Co2GaGe2 in P-3m1, (10-10) surface, ending in half a plane of Ga over CoGe
functional: r2SCAN
surface energy γ: 1.32 J m⁻²

La3Mo4O16F in P-1, no. 2, point defect Cl_O, Wyckoff 2i, x = 0.45, y = 0.83, z = 0.0, growth conditions giving the defect its lowest formation energy
functional: r2SCAN with HSE06 band edges
remark: further charges may be stable
E_form at the VBM (q = +1): -1.77 eV
E_form at the VBM (q = 0): 2.06 eV

Sr3Al2P4 in C2/c, Pr on Sr's site, site 4e at 0 0.1 0.25, in the growth that favours it most
functional: r2SCAN with HSE06 band edges
remark: further charges may be stable
E_form at the VBM (q = +1): -0.73 eV
E_form at the VBM (q = 0): 0.93 eV
E_form at the VBM (q = -1): 3.13 eV
E_form at the VBM (q = -2): 5.60 eV

Zn2VN3 in Cmc21, no. 36, point defect Zn_N, site 4a: 0 0.35 0.85
functional: DD-RSH-CAM
remark: further charges may be stable
(2+/3+) level relative to the valence band maximum: 0.94 eV
(2+/3+) level's depth below the conduction band minimum: 1.82 eV
(+/2+) level relative to the valence band maximum: 1.38 eV
(+/2+) level's depth below the conduction band minimum: 1.38 eV

La2O3 in P-3m1, Si migration by the interstitial mechanism, hexagonal, charge +4
functional: HSE06
remark: The lowest form's or the saddle's largest moves, in the smaller cell and then in HSE06, add up to over 0.8 Å, so HSE06's value is less sure
energy barrier for migration within the (0 0 1) plane: 2.38 eV

Co0.733Fe0.267Ti2S4 in C2/m, no. 12, randomly substituted solid solution
functional: r2SCAN
average volume per atom: 16.5 Å^3/atom

Ge(SeO3)2 in P21/c, no. 14, (0 1 0)-oriented surface, O-terminated, with O, Se, O and Ge beneath
functional: r2SCAN
calculated surface electronic gap: 3.77 eV

Ca3Ag3Al in C2/m, no. 12, (1 0 0)-oriented surface, CaAl-terminated, with Ag beneath
functional: r2SCAN
outward shift δz of outer Al atoms with respect to mid-slab: -0.07 Å
outward shift δz of outer Ca atoms with respect to mid-slab: -0.10 Å

HfTi2Ni4Sb4 in I-42m, no. 121, (0 0 1)-oriented surface, terminated by a half-occupied layer of Ni, with HfSb2 beneath, from the bulk band edges
functional: r2SCAN
EA: 3.83 eV

Ag2In2TeSe3 in C2, no. 5, point defect F_Te
functional: HSE06
(0/+) level relative to the valence band maximum: 0.92 eV
(0/+) level's depth below the conduction band minimum: 0.01 eV

YPdGa2 in Cmcm, (110) surface, ending in 2 Ga over Pd
functional: r2SCAN
work function: 4.52 eV

Sr3MgGeN4 in Pnna, neutral Sr vacancy, site 8e at 0.11 0.15 0.41, Sr-rich
functional: r2SCAN
defect formation energy (no ionic relaxation): 6.24 eV

CrFe2Rh in I4/mmm, no. 139
functional: r2SCAN
magnetic moment at the Cr site: -3.09 Bohr magnetons
magnetic moment at the Fe site: 2.99 Bohr magnetons
magnetic moment at the Rh site: 0.43 Bohr magnetons

NaVSi2O6 in C2/c, (110) surface, ending in O over VO
functional: r2SCAN+U
outward shift δz of outer O atoms with respect to mid-slab: 0.09 Å

Y2MgMnO6 in C2/m, no. 12, (1 1 1)-oriented surface, O-terminated, with O and O beneath
functional: r2SCAN+U
outward shift δz of outer O atoms with respect to mid-slab: -0.22 Å

MnTeSe4 in C2/m, no. 12
functional: r2SCAN+rVV10
exfoliation energy per unit area: 20.5 meV/Å^2
E_exf per atom: 84 meV per atom
exfoliation energy relative to a lower-energy bulk stacking: 20.8 meV/Å^2
work function of the layer: 5.28 eV
net magnetisation M of the isolated layer: 3 μB per formula unit

CdZnSe2 in P-4m2, no. 115, point defect V_Se
functional: HSE06
remark: further charges may be stable
(0/2+) level relative to the valence band maximum: 1.01 eV
(0/2+) level's depth below the conduction band minimum: 0.83 eV

PtTeSe4 in C2/m, no. 12, point defect Co_Te, growth conditions giving the lowest defect formation energy
functional: r2SCAN+rVV10 with HSE06 band edges
E_form at the VBM (q = 0): 0.17 eV
E_form at the VBM (q = -1): 0.17 eV

2H-MoS2 in P63/mmc, Re on Mo's site, in the growth that favours it most
functional: r2SCAN+rVV10 with HSE06 band edges
E_form at the VBM (q = +1): -0.02 eV
E_form at the VBM (q = 0): 1.05 eV
E_form at the VBM (q = -1): 2.50 eV

MgSe0.244S0.756 in F-43m, random alloy
functional: r2SCAN+rVV10
enthalpy of formation: -1.59 eV atom⁻¹

Sr2Al2O5 in Ima2, interstitial Sr, in the growth that favours it most
functional: r2SCAN with HSE06 band edges
E_form at the VBM (q = +2): -1.74 eV

LaCoAl4 in Pmma, (100) surface, ending in Al over LaCoAl
functional: r2SCAN
work function: 3.96 eV

KEr(SO4)2 in P21/c, no. 14, (0 2 1)-oriented surface, terminated by K (out of KS), with O, O, K, O, S (out of KS) and S beneath
functional: r2SCAN
surface energy γ: 0.46 J m⁻²

Hf3O3N2 in Cm, S on N's site, site 2a at 0.62 0 0.69
functional: DD-RSH-CAM
(2-/+) level relative to the valence band maximum: 4.57 eV
(2-/+) level's depth below the conduction band minimum: 0.66 eV
(3-/2-) level relative to the valence band maximum: 5.03 eV
(3-/2-) level's depth below the conduction band minimum: 0.20 eV